DFT results

With r2SCAN, we obtain for Sr9In3O2 in P-3m1 a mass density of 4.37 g/cm^3, an E_compound − E_competing phases of 30 meV per atom, a cohesive energy (E_coh) of 3.19 eV per atom and a density of states at the Fermi level of 0.63 per eV per atom.
With r2SCAN+rVV10, we obtain for As2 S1 Sc6 in P-62m a mass density of 4.40 g/cm^3, an E_compound − E_competing phases of 81 meV per atom, a cohesive energy (E_coh) of 4.98 eV per atom and a density of states at the Fermi level of 0.84 per eV per atom.
Calculations on Cu16 Fe8 P1 Se32 Si7 in C2 with r2SCAN yield a mass density of 5.19 g/cm^3, an E_compound − E_competing phases of 54 meV per atom, a cohesive energy (E_coh) of 3.73 eV per atom and a density of states at the Fermi level of 0.00 per eV per atom.
With r2SCAN, we obtain for LiHfGe in P4/nmm a mass density of 8.37 g/cm^3, an E_compound − E_competing phases of 9 meV per atom, a cohesive energy (E_coh) of 4.52 eV per atom and a density of states at the Fermi level of 0.40 per eV per atom.
Calculations on W3Si4 in I4/mmm with r2SCAN+rVV10 yield a mass density of 11.52 g/cm^3, an E_compound − E_competing phases of -3 meV per atom, a cohesive energy (E_coh) of 6.64 eV per atom and a density of states at the Fermi level of 0.15 per eV per atom.
With r2SCAN, we obtain for L21-Ni2TiAl a mass density of 6.39 g/cm^3, an E_compound − E_competing phases of -53 meV per atom, a cohesive energy (E_coh) of 5.03 eV per atom and a density of states at the Fermi level of 0.83 per eV per atom. In experiments on it, the density is 6.38 g/cm³ (DO3).
With r2SCAN+rVV10, we obtain for Sb1 Sc3 Te2 in R-3m a mass density of 5.60 g/cm^3, an E_compound − E_competing phases of -1 meV per atom, a cohesive energy (E_coh) of 4.72 eV per atom and a density of states at the Fermi level of 0.50 per eV per atom.
With r2SCAN, we obtain for Cu3 Pt2 Tb1 in P6/mmm a mass density of 12.84 g/cm^3, an E_compound − E_competing phases of 20 meV per atom and a density of states at the Fermi level of 0.24 per eV per atom.
With r2SCAN, we obtain for La4IrAg in F-43m a mass density of 7.98 g/cm^3, an E_compound − E_competing phases of 13 meV per atom, a cohesive energy (E_coh) of 4.73 eV per atom and a density of states at the Fermi level of 1.02 per eV per atom.
Calculations on LiPb31Se32 in Pm-3m (no spin) with r2SCAN+rVV10 yield a mass density of 8.12 g/cm^3, a cohesive energy (E_coh) of 3.55 eV per atom and a density of states at the Fermi level of 0.133 per eV per atom.
With r2SCAN, we obtain for In3 Zr1 in I4/mmm a mass density of 8.12 g/cm^3, an E_compound − E_competing phases of -4 meV per atom, a cohesive energy (E_coh) of 3.55 eV per atom and a density of states at the Fermi level of 0.28 per eV per atom.
With r2SCAN+rVV10, we obtain for Bi6 O12 Te1 in R-3 a mass density of 8.96 g/cm^3, an E_compound − E_competing phases of 17 meV per atom and a cohesive energy (E_coh) of 4.08 eV per atom.
With r2SCAN, we obtain for Pb3 Tl1 Y2 in Cmmm a mass density of 9.95 g/cm^3, an E_compound − E_competing phases of 4 meV per atom, a cohesive energy (E_coh) of 3.61 eV per atom and a density of states at the Fermi level of 0.46 per eV per atom.
Calculations on In1 S3 Sb1 in Pnma with r2SCAN+rVV10 yield a mass density of 4.67 g/cm^3, an E_compound − E_competing phases of -11 meV per atom and a cohesive energy (E_coh) of 3.49 eV per atom.
With r2SCAN+rVV10, we obtain for Bi2 Pb5 Se8 in P-3m1 a mass density of 7.98 g/cm^3, an E_compound − E_competing phases of 4 meV per atom and a cohesive energy (E_coh) of 3.40 eV per atom.
With r2SCAN, we obtain for magnesium orthotellurate (Mg3TeO6) in R3 a mass density of 4.68 g/cm^3, an E_compound − E_competing phases of 11 meV per atom and a cohesive energy (E_coh) of 4.78 eV per atom. Experimentally, Mg3TeO6 (R-3) has a density of 4.45 g/cm³ (single crystal, X-ray density, X-ray diffraction).
Calculations on zeta-Ti4N3 with r2SCAN yield a mass density of 5.19 g/cm^3, an E_compound − E_competing phases of 21 meV per atom, a cohesive energy (E_coh) of 6.48 eV per atom and a density of states at the Fermi level of 0.50 per eV per atom.
With r2SCAN, we obtain for Bi1 In7 O28 V8 in C2 a mass density of 5.20 g/cm^3, an E_compound − E_competing phases of 31 meV per atom and a cohesive energy (E_coh) of 5.32 eV per atom.
Calculations on Sn5 Te6 in C2/m with r2SCAN yield a mass density of 6.22 g/cm^3, an E_compound − E_competing phases of 11 meV per atom, a cohesive energy (E_coh) of 2.95 eV per atom and a density of states at the Fermi level of 0.45 per eV per atom.
Calculations on ordered ZnSe0.8S0.2 in R3m with r2SCAN+rVV10 yield a mass density of 5.13 g/cm^3, an E_compound − E_competing phases of 8 meV per atom and a cohesive energy (E_coh) of 3.07 eV per atom.
With r2SCAN, we obtain for LiMg14AlO16 in P4/mmm a mass density of 3.57 g/cm^3, an E_compound − E_competing phases of 6 meV per atom and a cohesive energy (E_coh) of 5.30 eV per atom.
Calculations on strontium orthovanadate (Sr3V2O8) in R-3 with r2SCAN yield a mass density of 4.46 g/cm^3 and a cohesive energy (E_coh) of 6.01 eV per atom.
With r2SCAN, we obtain for La3 Si3 Zn1 in Imm2 a mass density of 5.48 g/cm^3, an E_compound − E_competing phases of 17 meV per atom, a cohesive energy (E_coh) of 4.65 eV per atom and a density of states at the Fermi level of 0.43 per eV per atom.
With r2SCAN, we obtain for Cu9 La1 Zn2 in I41/amd a mass density of 8.35 g/cm^3, an E_compound − E_competing phases of 22 meV per atom, a cohesive energy (E_coh) of 3.60 eV per atom and a density of states at the Fermi level of 0.45 per eV per atom.
With r2SCAN+rVV10, we obtain for Au2 Ba5 O8 in I4/mmm a mass density of 7.75 g/cm^3, an E_compound − E_competing phases of -26 meV per atom and a cohesive energy (E_coh) of 4.96 eV per atom.
With r2SCAN+U, we obtain for Sr2CuF6 in Cmce a mass density of 4.37 g/cm^3 and an E_compound − E_competing phases of 3 meV per atom. Experimentally, Sr2CuF6 (P-4b2) has a density of 4.29 g/cm³ (powder, direct density measurement).
With PBEsol, we obtain for LaMoO4 in I41/a a mass density of 5.96 g/cm^3 and an E_compound − E_competing phases of 85 meV per atom.
With r2SCAN+rVV10, we obtain for Nb8 Pt1 Se20 in C2/m a mass density of 6.38 g/cm^3, an E_compound − E_competing phases of -1 meV per atom, a cohesive energy (E_coh) of 4.84 eV per atom and a density of states at the Fermi level of 0.24 per eV per atom.
Calculations on Ir1 Te1 Y2 in R-3m with r2SCAN+rVV10 yield a mass density of 7.89 g/cm^3, an E_compound − E_competing phases of 102 meV per atom, a cohesive energy (E_coh) of 5.85 eV per atom and a density of states at the Fermi level of 0.62 per eV per atom.
Calculations on alpha-zinc molybdate with r2SCAN yield a mass density of 4.34 g/cm^3, an E_compound − E_competing phases of -24 meV per atom and a cohesive energy (E_coh) of 5.06 eV per atom. As measured, ZnMoO4 (P-1) has a density of 4.34 g/cm³.
With r2SCAN, we obtain for Al2 Hf1 in Fd-3m a mass density of 7.52 g/cm^3, a cohesive energy (E_coh) of 5.02 eV per atom and a density of states at the Fermi level of 0.227 per eV per atom. Experiment gives Al2 Hf1 (P63/mmc) a density of 7.532 g/cm³ (X-ray).
With r2SCAN, we obtain for O16 Pt3 S4 Ti1 in P1 a mass density of 5.45 g/cm^3, an E_compound − E_competing phases of 161 meV per atom and a cohesive energy (E_coh) of 4.45 eV per atom.